First-principles data

r2SCAN+D3(BJ) run on ZrTiSn₂S₂Se₆ [#8] (remark: doubtful: the cell and its end members may not have kept one structure) finished: energy of mixing from TiSnSSe3 and ZrSnSSe3 in the P3m1 structure = 2.413 meV/atom